{"compound": "tetragonal PTO", "system": "P(Ti) defect", "method": "DFT-HSE06", "remark": "this method missed its lab check on levels", "emission width at 300 K (hole capture at charge 0) [eV]": 0.68}
{"compound": "ordered In0.125Al0.875N", "space_group": "Cm, No. 8", "system": "Zn(Al) defect, ordered alloy, Wyckoff position 4b, coordinated by 4 N at an average distance of 1.90 Å", "method": "DD-RSH-CAM", "remark": "a lower state may be missing; this method missed its lab check on levels", "emission width at 300 K (electron capture at charge 0) [eV]": 0.55}
{"compound": "m-hafnia", "system": "Fe(i) defect", "method": "DFT-HSE06", "remark": "a lower state may be missing; this method missed its lab check on levels", "emission width at 300 K (hole capture at charge +1) [eV]": 0.63}
{"compound": "ordered Hf0.5Zr0.5O2", "space_group": "P-1, No. 2", "system": "Ti(Zr) defect, chemically ordered alloy", "method": "DD-RSH-CAM", "remark": "this method missed its lab check on levels", "emission width at 300 K (hole capture at charge -1) [eV]": 0.72}
{"compound": "MgAl2O4 spinel", "space_group": "Fd-3m", "system": "Hf on Al's site", "method": "DFT-HSE06", "remark": "a lower state may be missing; this method missed its lab check on levels", "emission width at 300 K (hole capture at charge 0) [eV]": 0.78}
{"compound": "beta-silicon nitride", "system": "Ag(i) defect", "method": "DFT-HSE06", "remark": "a lower state may be missing; a charge may not be stable; this method missed its lab check on levels", "emission width at 300 K (hole capture at charge 0) [eV]": 0.63}
{"compound": "wurtzite aluminum nitride", "system": "Bi dopant on an Al site", "method": "DD-RSH-CAM", "emission width at 300 K (hole capture at charge 0) [eV]": 0.57}
{"compound": "rhombohedral LN", "space_group": "R3c, No. 161", "system": "Ga(Li) defect", "method": "DD-RSH-CAM", "emission width at 300 K (hole capture at charge +1) [eV]": 0.68}
{"compound": "4H-silicon carbide", "space_group": "P63mc, No. 186", "system": "substitutional vanadium on the Si site, at the 2a Wyckoff position with 4 C nearest neighbours, average distance 1.88 Å", "method": "DFT-HSE06", "remark": "this method missed its lab check on levels", "emission width at 300 K (hole capture at charge -1) [eV]": 0.46}
{"compound": "3R-molybdenum disulphide", "system": "F(S) defect, at the 3a Wyckoff position with 3 Mo nearest neighbours, average distance 2.40 Å", "method": "DD-RSH-CAM", "remark": "this method missed its lab check on levels", "emission width at 300 K (electron capture at charge +1) [eV]": 0.29}
{"compound": "GaAl7N8", "space_group": "Cm", "system": "Cd on Al's site, an ordered alloy, on the 2a site with 4 N neighbours at a mean 1.90 Å", "method": "DFT-HSE06", "remark": "a lower state may be missing; not checked against measurements", "emission width at 300 K (electron capture at charge 0) [eV]": 0.51}
{"compound": "rutile TiO2", "space_group": "P42/mnm", "system": "Sr on Ti's site", "method": "DFT-HSE06", "emission width at 300 K (electron capture at charge -1) [eV]": 0.76}